Simulation summary

[r2SCAN ΔSCF on r2SCAN+rVV10 geometries] amorphous SiO2 with 4.1 OH per nm², O atom (bonded to C and Al, and to Si of the surface) of intact adsorbed AlMe2(OiPr), coverage 0.69 per nm² (remark: its lab check passed, but had no case like this; one small patch, and a learned potential made the glass; the surface is metastable, as it has a lower form; at best metastable, as a reacted form is lower): core-level O 1s binding energy (from the vacuum level of the adsorbate-free surface, calibrated to one measured line) = 538.70 eV, core-level O 1s binding-energy shift (relative to the substrate's own line) = 0.49 eV, initial-state part of the O 1s shift (relative to the substrate's own line) = 0.77 eV, final-state (screening) part of the O 1s shift (relative to the substrate's own line) = -0.28 eV